Formula & Space group & System & observed & Theory & Remark & Result \\
\hline
cubic TiMnCoGe (titanium manganese cobalt germanide) & F-43m & (110) face, 8.1 Å film & - & optPBE-vdW & - & total magnetic moment per atom 0.33 μ_B/atom \\
orthorhombic intermetallic ScPtIn2 & Cmcm & (001) face, 11.4 Å film & - & r²SCAN & - & γ_surf 1.28 J/m^2 \\
tetragonal intermetallic CoAgAl2 & I-4m2 & (100) face, 5.5 Å film & - & HSE06 & - & work function φ 4.48 eV \\
tetragonal intermetallic Hf2VPt & P4/mmm & - & - & PBEsol & - & formation energy per atom -0.51 eV atom⁻¹ \\
tetragonal Sn3Ge5S2Se4Te2 & I4mm & - & - & r²SCANh & doubtful: it includes the strain energy of another functional's geometry & ΔH_mix relative to Sn4SSe2Te (P4mm) and Ge4SSe2Te (P4mm) -15.56 meV/atom \\
rocksalt gadolinium phosphide & - & - & - & r²SCAN & - & N(E) within ~0.2 eV of EF 0.062 states/eV per atom; spin polarization near the Fermi level 75.27 %; highest spin magnetic moment among all atomic sites 6.787 μB \\
orthorhombic BaGa2Si2 (barium gallium silicide) & Cmcm & (110) face, 11.9 Å film & - & HSE06 & doubtful: it includes the strain energy of another functional's geometry & γ_surf 0.87 J/m^2 \\
Ca3N2 & P-3m1 & - & Ca3N2 (α, anti-bixbyite, Ia-3): band gap = 1.55 eV & TASK & - & computed Eg 2.84 eV \\
trigonal SrCaSi (strontium calcium silicide) & P31m & neutral N_{i}, 27-atom cell & - & PBEsol & - & greatest distance moved by any host atom 0.225 Å \\
hexagonal Zr6FeAs2 (zirconium iron arsenide) & P-62m & Pb_{As}, 1 in 6 & - & LAK & - & N(E) within ~0.4 eV of EF 0.865 states/eV per atom \\
Mg6AuGa & - & (100) film, about 7 Å thick ({110} on the underlying tetragonal axes) & - & HSE06 & - & work function φ 3.84 eV \\
trigonal BaCaAu2Sb2 (barium calcium gold antimonide) & P-3m1 & neutral v_{Ca}, 24-atom cell, from the pure elements & - & PET-MAD-S 1.6 (machine-learned potential) & - & energy of formation 3.62 eV \\